{"formula": "Mg2HfTiP3N", "sg": "C2/m, No. 12", "xc": "PBEsol", "remark": "doubtful: the cell and its end members may not have kept one structure", "energy of mixing ΔE_mix (reference states: Mg2HfTiN4 and Mg2HfTiP4, both in space group P-1) [meV/atom]": 242.3}